Q: What does transition-state theory on r²SCAN+rVV10 give for the reaction Ru(tmm)(CO)3 → C7H5O3Ru* + H* (by C-H scission; Ru(tmm)(CO)3 = tricarbonyl(trimethylenemethane)ruthenium) at a full inhibitor layer of 1,3-diisopropylimidazol-2-ylidene (bound by IiPr → C9H15N2* + ½ H2; 1.9 per nm²) on clean Ru(0001) surface (1.57 nm² cell, gas at 10 Pa) (remark: not checked against measurements; assumes that the H is carried off; the inhibitors move aside, over an unknown barrier; with estimated vibrations)?
A: The base-10 logarithm of the per-site net rate in s⁻¹ at 150 °C, assuming no competing reactions is -5.5, the base-10 logarithm of the per-site net rate in s⁻¹ at 250 °C, assuming no competing reactions is -4.7 and the base-10 logarithm of the per-site net rate in s⁻¹ at 350 °C, assuming no competing reactions is -4.1.

Q: What does transition-state theory on HSE06-D3(BJ)//r²SCAN+rVV10 give for the reaction Si-H* + MoCl5 → Si-Cl* + MoHCl4 on (OH + H)/Si(100)-(2×1) (1 OH and 1 H per dimer, all OH on the same side of the row) (1.18 nm² cell, gas at 10 Pa) (remark: r2SCAN+rVV10 missed its lab check on sticking probabilities; a lower path may exist; a lower, reacted state exists; includes a surface proton's move; with estimated vibrations)?
A: The base-10 logarithm of the per-site net rate in s⁻¹ at 150 °C, assuming no competing reactions is -0.4, the base-10 logarithm of the per-site net rate in s⁻¹ at 250 °C, assuming no competing reactions is 2.5, the base-10 logarithm of the per-site net rate in s⁻¹ at 350 °C, assuming no competing reactions is 3.6 and the base-10 logarithm of the per-site net rate in s⁻¹ at 450 °C, assuming no competing reactions is 3.2.

Q: What does transition-state theory on r²SCAN+rVV10 give for the reaction O-H* + InCp → O-In* + CpH (InCp = (cyclopentadienyl)indium) at a full inhibitor layer of (dimethylamino)trimethylsilane (bound by SiMe3(NMe2) + H* → SiC3H9* + C2H7N; 2.5 per nm²), less one molecule per cell, on a-HfO$_{2}$ with a surface OH coverage of 6.7 per nm² (1.19 nm² cell, gas at 10 Pa) (remark: not checked against measurements; one patch of a glass that a learned potential made; with estimated vibrations)?
A: The base-10 logarithm of the per-site net rate in s⁻¹ at 150 °C, assuming no competing reactions is 0.8, the base-10 logarithm of the per-site net rate in s⁻¹ at 250 °C, assuming no competing reactions is 0.7 and the base-10 logarithm of the per-site net rate in s⁻¹ at 350 °C, assuming no competing reactions is 0.7.

Q: What does transition-state theory on r²SCAN+rVV10 give for the reaction [C6H13S]* + Ru(tmm)(CO)3 → [C6H13S]Ru(tmm)(CO)2* + CO (Ru(tmm)(CO)3 = tricarbonyl(trimethylenemethane)ruthenium) at a full inhibitor layer of hexanethiol (bound by HexSH → C6H13S* + ½ H2; 6.1 per nm²), less one molecule per cell, on bare Cu(111) (1.48 nm² cell, gas at 10 Pa) (remark: not checked against measurements; a structure isn't fully relaxed; from a constrained structure, not a true saddle; the final products' energy is unknown; with estimated vibrations)?
A: The base-10 logarithm of the per-site net rate in s⁻¹ at 150 °C, assuming no competing reactions is -34.6, the base-10 logarithm of the per-site net rate in s⁻¹ at 250 °C, assuming no competing reactions is -28.2 and the base-10 logarithm of the per-site net rate in s⁻¹ at 350 °C, assuming no competing reactions is -23.8.

Q: What does transition-state theory on rev-vdW-DF2//r²SCAN+rVV10 give for the reaction [C2H3O2]* + RuCpEt(CO)2 → [C2H3O2]Ru(C5H5)Et(CO)* + CO (RuCpEt(CO)2 = dicarbonyl(cyclopentadienyl)(ethyl)ruthenium) at a full inhibitor layer of acetic acid (bound by AcOH + OH* → C2H3O2* + H2O; 3.4 per nm²) on a-SiO$_{2}$ with a surface OH coverage of 4.1 per nm² (1.45 nm² cell, gas at 10 Pa) (remark: not checked against measurements; an unconfirmed saddle; one patch of a glass that a learned potential made; the slab has a lower form; with estimated vibrations)?
A: The base-10 logarithm of the per-site net rate in s⁻¹ at 150 °C, assuming no competing reactions is -23.0, the base-10 logarithm of the per-site net rate in s⁻¹ at 250 °C, assuming no competing reactions is -18.9 and the base-10 logarithm of the per-site net rate in s⁻¹ at 350 °C, assuming no competing reactions is -16.0.

Q: What does transition-state theory on optB88-vdW//r²SCAN+rVV10 give for the reaction [C6H5N]H* + LaCp3 → [C6H5N]La(C5H5)2* + CpH (LaCp3 = tris(cyclopentadienyl)lanthanum) at a full inhibitor layer of aniline (bound by aniline → C6H6N* + ½ H2; 4.5 per nm²), less one molecule per cell, on bare TiN(100) (1.78 nm² cell, gas at 10 Pa) (remark: not checked against measurements; from a constrained structure, not a true saddle; the final products' energy is unknown; with estimated vibrations)?
A: The base-10 logarithm of the per-site net rate in s⁻¹ at 150 °C, assuming no competing reactions is -22.0, the base-10 logarithm of the per-site net rate in s⁻¹ at 250 °C, assuming no competing reactions is -17.9 and the base-10 logarithm of the per-site net rate in s⁻¹ at 350 °C, assuming no competing reactions is -15.1.

Q: What does transition-state theory on HSE06-D3(BJ)//r²SCAN+rVV10 give for the reaction [C5H7O2]* + MoCl5 → Cl* + [C5H7O2]MoCl4* at a full inhibitor layer of acetylacetone (enol) (bound by Hacac + OH* → C5H7O2* + H2O; 3.6 per nm²), less one molecule per cell, on a-Al$_{2}$O$_{3}$ with a surface OH coverage of 7.2 per nm² (1.11 nm² cell, gas at 10 Pa) (remark: not checked against measurements; an unconfirmed saddle; its electronic state is in doubt; one patch of a glass that a learned potential made; the product can fall back, so it assumes a further step that takes 1 s; the slab has a lower form; with estimated vibrations)?
A: The base-10 logarithm of the per-site net rate in s⁻¹ at 250 °C, assuming no competing reactions is -13.3, the base-10 logarithm of the per-site net rate in s⁻¹ at 400 °C, assuming no competing reactions is -13.4 and the base-10 logarithm of the per-site net rate in s⁻¹ at 550 °C, assuming no competing reactions is -13.5.

Task: estimate the transition-state theory on HSE06-D3(BJ)//r²SCAN+rVV10 result for the reaction O-H* + MoO2(acac)2 → O-MoO2(acac)* + Hacac (MoO2(acac)2 = bis(acetylacetonato)dioxomolybdenum) on Cu2O(100) with 5.6 bridging OH per nm² (a model of copper's native oxide) (1.43 nm² cell, gas at 10 Pa) (remark: r2SCAN+rVV10 missed its lab check on sticking probabilities; a lower path may exist; a structure isn't fully relaxed; crowded by its periodic images; its electronic state is in doubt; the saddle covers only part of the step).
Answer: base-10 logarithm of the per-site net rate in s⁻¹ at 150 °C, assuming no competing reactions 4.2, base-10 logarithm of the per-site net rate in s⁻¹ at 250 °C, assuming no competing reactions 4.1, base-10 logarithm of the per-site net rate in s⁻¹ at 350 °C, assuming no competing reactions 3.7 and base-10 logarithm of the per-site net rate in s⁻¹ at 450 °C, assuming no competing reactions 2.9

Task: estimate the transition-state theory on r²SCAN+rVV10 result for the reaction C8H18O3P* + H2O → OctPO3H2 + OH* at a full inhibitor layer of octylphosphonic acid (bound by OctPO3H2 → PC8H18O3* + ½ H2; 5.4 per nm²) on clean W(110) surface (1.48 nm² cell, gas at 10 Pa) (remark: this method missed its lab check on layers' densities and losses; the loss may only thin the layer; with estimated vibrations).
Answer: base-10 logarithm of the per-site net rate in s⁻¹ at 150 °C, assuming no competing reactions -16.0, base-10 logarithm of the per-site net rate in s⁻¹ at 250 °C, assuming no competing reactions -10.7, base-10 logarithm of the per-site net rate in s⁻¹ at 350 °C, assuming no competing reactions -7.1 and base-10 logarithm of the per-site net rate in s⁻¹ at 450 °C, assuming no competing reactions -4.5

Q: What does transition-state theory on r²SCAN+rVV10 give for the reaction Ru(PhEt)(Et-chd) → Ru(PhEt)* + Et-chd (Ru(PhEt)(Et-chd) = (1-ethyl-1,4-cyclohexadiene)(ethylbenzene)ruthenium) on amorphous WO$_{3}$ with 4.1 OH/nm² (model of the native oxide on W) (1.46 nm² cell, gas at 10 Pa) (remark: this method missed its lab check on sticking probabilities; a lower path may exist; an electron probably moves on adsorption; an upper limit; crowded by its periodic images; from a constrained structure, not a true saddle; its electronic state is in doubt; one patch of a glass that a learned potential made; the adsorbed molecule is an ion; with estimated vibrations)?
A: The base-10 logarithm of the per-site net rate in s⁻¹ at 150 °C, assuming no competing reactions is -0.7, the base-10 logarithm of the per-site net rate in s⁻¹ at 250 °C, assuming no competing reactions is -0.9, the base-10 logarithm of the per-site net rate in s⁻¹ at 350 °C, assuming no competing reactions is -1.0 and the base-10 logarithm of the per-site net rate in s⁻¹ at 450 °C, assuming no competing reactions is -1.0.

Q: What does transition-state theory on HSE06-D3(BJ)//r²SCAN+rVV10 give for the reaction Ru(cymene)(chd) → Ru(cymene)* + chd (Ru(cymene)(chd) = (1,3-cyclohexadiene)(p-cymene)ruthenium) on hydroxylated m-ZrO$_{2}$($\bar{1}$11) surface (4.5 bridging OH/nm²) (1.33 nm² cell, gas at 10 Pa) (remark: r2SCAN+rVV10 missed its lab check on sticking probabilities; a higher saddle may lie on the way; a lower path may exist; an approximate top, which may be no true saddle; crowded by its periodic images; other bonds change too)?
A: The base-10 logarithm of the per-site net rate in s⁻¹ at 150 °C, assuming no competing reactions is -14.6, the base-10 logarithm of the per-site net rate in s⁻¹ at 250 °C, assuming no competing reactions is -10.6, the base-10 logarithm of the per-site net rate in s⁻¹ at 350 °C, assuming no competing reactions is -9.0 and the base-10 logarithm of the per-site net rate in s⁻¹ at 450 °C, assuming no competing reactions is -7.8.

Q: What does transition-state theory on ωB97M-V//r²SCAN+rVV10 give for the reaction Ge-H* + SiCl4 → Ge-Cl* + SiHCl3 on H-terminated Ge(100)-(2×1), one H per surface dimer atom (1.28 nm² cell, gas at 10 Pa) (remark: r2SCAN+rVV10 missed its lab check on sticking probabilities)?
A: The base-10 logarithm of the per-site net rate in s⁻¹ at 150 °C, assuming no competing reactions is -15.3, the base-10 logarithm of the per-site net rate in s⁻¹ at 250 °C, assuming no competing reactions is -12.3, the base-10 logarithm of the per-site net rate in s⁻¹ at 350 °C, assuming no competing reactions is -10.2 and the base-10 logarithm of the per-site net rate in s⁻¹ at 450 °C, assuming no competing reactions is -8.7.

Q: What does transition-state theory on optB88-vdW//r²SCAN+rVV10 give for the reaction Si(nPr)(OMe)3 → C6H15O3Si* + H* (by C-H scission; Si(nPr)(OMe)3 = trimethoxy(propyl)silane) on clean Co(0001) surface (1.47 nm² cell, gas at 10 Pa) (remark: r2SCAN+rVV10 missed its lab check on sticking probabilities; assumes that the H is carried off)?
A: The base-10 logarithm of the per-site net rate in s⁻¹ at 150 °C, assuming no competing reactions is 2.8, the base-10 logarithm of the per-site net rate in s⁻¹ at 250 °C, assuming no competing reactions is 1.7, the base-10 logarithm of the per-site net rate in s⁻¹ at 350 °C, assuming no competing reactions is 0.9 and the base-10 logarithm of the per-site net rate in s⁻¹ at 450 °C, assuming no competing reactions is 0.4.

Task: estimate the transition-state theory on rev-vdW-DF2//r²SCAN+rVV10 result for the reaction [C4H9S]* + Ru(tmm)(CO)3 → [C4H9S]Ru(tmm)(CO)2* + CO (Ru(tmm)(CO)3 = tricarbonyl(trimethylenemethane)ruthenium) at a full inhibitor layer of butanethiol (bound by BuSH + OH* → C4H9S* + H2O; 5.8 per nm²) on hydroxylated hexagonal La2O3(0001), with 10.0 OH per nm² (1.20 nm² cell, gas at 10 Pa) (remark: not checked against measurements; from a constrained structure, not a true saddle; the final products' energy is unknown; the slab has a lower form; the surface has many forms, and lower ones may exist; with estimated vibrations).
Answer: base-10 logarithm of the per-site net rate in s⁻¹ at 150 °C, assuming no competing reactions -74.9, base-10 logarithm of the per-site net rate in s⁻¹ at 250 °C, assuming no competing reactions -60.8 and base-10 logarithm of the per-site net rate in s⁻¹ at 350 °C, assuming no competing reactions -51.2

Task: estimate the transition-state theory on r²SCAN+rVV10 result for the reaction N-H* + HfCl4 → N-HfCl3* + HCl at a full inhibitor layer of pinacolborane (bound by HBpin + H* → BC6H12O2* + H2; 1.7 per nm²) on a-Si$_{3}$N$_{4}$ slab terminated by NH$_{2}$ (4.3 nm⁻²) and NH (4.3 nm⁻²) (1.16 nm² cell, gas at 10 Pa) (remark: not checked against measurements; an unconfirmed saddle; its edge-sharing tetrahedra may be unusually reactive; one patch of a glass that a learned potential made; the separated products may be too high; the slab has a lower form; with estimated vibrations).
Answer: base-10 logarithm of the per-site net rate in s⁻¹ at 150 °C, assuming no competing reactions -2.5, base-10 logarithm of the per-site net rate in s⁻¹ at 250 °C, assuming no competing reactions 0.7 and base-10 logarithm of the per-site net rate in s⁻¹ at 350 °C, assuming no competing reactions 1.8

Q: What does transition-state theory on optB88-vdW//r²SCAN+rVV10 give for the reaction C6H9* + H2O → hexyne + OH* at a full inhibitor layer of 3-hexyne (bound by hexyne → C6H9* + H*; 2.6 per nm²) on bare (001) face of TiSi$_{2}$ in the C54 structure (Strukturbericht notation) (1.57 nm² cell, gas at 10 Pa) (remark: r2SCAN+rVV10 missed its lab check on layers' densities and losses; the slab has a lower form; with estimated vibrations)?
A: The base-10 logarithm of the per-site net rate in s⁻¹ at 150 °C, assuming no competing reactions is -5.3, the base-10 logarithm of the per-site net rate in s⁻¹ at 250 °C, assuming no competing reactions is -1.4, the base-10 logarithm of the per-site net rate in s⁻¹ at 350 °C, assuming no competing reactions is 0.0 and the base-10 logarithm of the per-site net rate in s⁻¹ at 450 °C, assuming no competing reactions is 0.4.

Task: estimate the transition-state theory on r²SCAN+rVV10 result for the reaction Ru(cymene)(chd) → C16H21Ru* + H* (by C-H scission, and then H2O leaves to the gas, taking the surface's OH with it; Ru(cymene)(chd) = (1,3-cyclohexadiene)(p-cymene)ruthenium) on wurtzite CoO(0001) with 5.7 bridging OH per nm² (a model of cobalt's native oxide) (1.40 nm² cell, gas at 10 Pa) (remark: this method missed its lab check on sticking probabilities; a lower path may exist; an upper limit; with estimated vibrations).
Answer: base-10 logarithm of the per-site net rate in s⁻¹ at 150 °C, assuming no competing reactions -5.4, base-10 logarithm of the per-site net rate in s⁻¹ at 250 °C, assuming no competing reactions -4.1, base-10 logarithm of the per-site net rate in s⁻¹ at 350 °C, assuming no competing reactions -3.4 and base-10 logarithm of the per-site net rate in s⁻¹ at 450 °C, assuming no competing reactions -3.0